Calculations on the reaction HF* + O* → OH* + F* on Al-terminated θ-CuAl2(001) with r2SCAN+rVV10//rev-vdW-DF2 (remark: not checked against measurements) yield a surface reaction energy ΔE, each adsorbate in its own cell of -1.06 eV.

With optB88-vdW//r2SCAN+rVV10, we obtain for the reaction Hf(NMe2)4 → Hf(NMe2)3* + NMe2* (Hf(NMe2)4 = tetrakis(dimethylamido)hafnium) at a full inhibitor layer of pyridine (bound by pyridine → C5H4N* + H*; 3.8 per nm²), less one molecule per cell, on bare C54-TiSi2(001) (1.57 nm² cell) (remark: not checked against measurements; the inhibitors move aside, over an unknown barrier; the slab has a lower form) a reaction energy from the separated reactants to the adsorbed products of 0.71 eV.

Calculations on the reaction MoF6 → MoF5* + F* on Cu2O(100) with 5.6 bridging OH per nm² (a model of copper's native oxide) (1.43 nm² cell) with HSE06-D3(BJ)//r2SCAN+rVV10 (remark: not checked against measurements) yield a reaction energy from the separated reactants to the adsorbed products of -1.02 eV.

With r2SCAN+rVV10, we obtain for the reaction HfCl4 → HfCl3* + Cl* on amorphous Al2O3 with 7.2 F per nm² (1.11 nm² cell) (remark: not checked against measurements; one patch of a glass that a learned potential made; the slab has a lower form) a reaction energy from the separated reactants to the adsorbed products of -1.92 eV.

Calculations on *CH₃CH(CH₃)NC(CH₂)NCH(CH₃)CH₃ → *CH₃CH(CH₃)NCCH₂ + *CH₃CH(CH₃)N on the Si-terminated (111) facet of CoSi₂ with RPBE//rev-vdW-DF2 (remark: not checked against measurements) yield a surface reaction energy ΔE, each adsorbate in its own cell of -0.47 eV.

With ωB97M-V//r2SCAN+rVV10, we obtain for the reaction [C5H13O2Si]* + Ru(tmm)(CO)3 → [C5H13O2Si]Ru(tmm)(CO)2* + CO (Ru(tmm)(CO)3 = tricarbonyl(trimethylenemethane)ruthenium) at a full inhibitor layer of trimethoxy(propyl)silane (bound by Si(nPr)(OMe)3 + H* → SiC5H13O2* + CH4O; 1.6 per nm²) on amorphous Ta₂O₅ surface bearing 4.7 OH groups per nm² (1.27 nm² cell) (remark: not checked against measurements; one patch of a glass that a learned potential made; the slab has a lower form) a reaction energy from the separated reactants to the adsorbed products of 0.56 eV and a ΔE_rxn (separated reactants → separated products) of 0.74 eV.

Calculations on the reaction O-[C3H9Si]* + Ir(acac)3 → O-Ir(acac)2* + [C3H9Si]acac (Ir(acac)3 = tris(acetylacetonato)iridium) at a full inhibitor layer of (dimethylamino)trimethylsilane (bound by SiMe3(NMe2) + H* → SiC3H9* + C2H7N; 2.8 per nm²), less one molecule per cell, on amorphous SiO₂ surface bearing 4.1 OH groups per nm² (1.45 nm² cell) with ωB97M-V//r2SCAN+rVV10 (remark: not checked against measurements; one patch of a glass that a learned potential made; the slab has a lower form) yield a reaction energy from the separated reactants to the adsorbed products of 1.08 eV and a ΔE_rxn (separated reactants → separated products) of 2.22 eV.

With optB88-vdW//rev-vdW-DF2, we obtain for cleavage of hydrogen from surface-bound CH₃CH, with CH₃C and H both staying adsorbed, on tetragonal MoSi₂(112) terminated by silicon (remark: not checked against measurements) a surface reaction energy ΔE, each adsorbate in its own cell of -0.33 eV.

With r2SCAN+rVV10//rev-vdW-DF2, we obtain for the reaction CH2C(C)CH* + O* → CH2C(C)C* + OH* on Ru(10-15) (remark: not checked against measurements) a surface reaction energy ΔE, each adsorbate in its own cell of 0.23 eV.

Calculations on the dissociation of adsorbed Al(CH₂CHCH₂)I₂ into adsorbed Al(CH₂CHCH₂)I and I on the Al/Ni-terminated NiAl(110) surface with optB88-vdW//rev-vdW-DF2 (remark: this method puts whole depositions too far uphill; a bond is so stretched that an adsorbate may be little more than its pieces) yield a surface reaction energy ΔE, each adsorbate in its own cell of -0.05 eV.

With optB88-vdW//rev-vdW-DF2, we obtain for the dissociation step *CCH₂CH₂CCCH₂CHC → *CCH₂CH₂C + *CCH₂CHC on O/Ir(211) with 3.7 O atoms per nm² already on the surface (1.09 nm² cell) (remark: not checked against measurements; the layer rearranges into a higher form than its reference, and a lower one may exist) a surface reaction energy ΔE, each adsorbate in its own cell of -0.39 eV.

With RPBE//rev-vdW-DF2, we obtain for the reaction AlH(CH3CH(CH3)O)* → Al(CH3CH(CH3)O)* + H* on Al-terminated γ-TiAl(110) (remark: this method puts whole depositions too far uphill) a surface reaction energy ΔE, each adsorbate in its own cell of -0.16 eV.

With rev-vdW-DF2, we obtain for the reaction SiCl3OH* → SiCl3* + OH* on Ru/Si-terminated CsCl-type RuSi(110) (remark: not checked against measurements) a surface reaction energy ΔE, each adsorbate in its own cell of -0.43 eV.

Calculations on the splitting of surface-bound SiClOC(CH₃)(CHC(CH₃)(O)) into surface-bound acac and SiCl fragments on the RhSi(011) slab terminated by silicon (structure type MnP, cell edges b < a < c) (acac: acetylacetonate) with r2SCAN+rVV10//rev-vdW-DF2 (remark: not checked against measurements) yield a surface reaction energy ΔE, each adsorbate in its own cell of 1.04 eV.

Calculations on the reaction Si-O + H2 → Si-H + H-O of one molecule with one Si-O bond in non-crystalline SiOCN with 11 atom % H (represented by Si₄₀O₄₀N₁₈C₁₀H₁₄) (mean over 3 typical bonds) with r2SCAN on r2SCAN+rVV10 geometries (remark: the same calculation in r2SCAN+rVV10 missed its lab check on reaction energies; the glass is a bond-switching model; at some sites the attacked bond doesn't fully break) yield a reaction energy ΔE referenced to the isolated molecule and the bare glass, negative if favorable of 2.09 eV.

Calculations on SiBr₂CH₃* → SiBrCH₃* + Br* on the Si-terminated TaSi₂(10-12) surface with r2SCAN+rVV10//rev-vdW-DF2 (remark: not checked against measurements) yield a surface reaction energy ΔE, each adsorbate in its own cell of -0.50 eV.